{"compound": "Rh(EtCp)(cod) adsorbed on Rh(111) precovered with 1.3 (EtCp) per nm²", "system": "1.57 nm² cell, cod: 1,5-cyclooctadiene", "method": "rev-vdW-DF2", "shortest bond from adsorbate C to surface Rh [Å]": 2.25, "longest C-C bond length within the adsorbate [Å]": 1.54, "longest Rh-C bond length within the adsorbate [Å]": 2.40}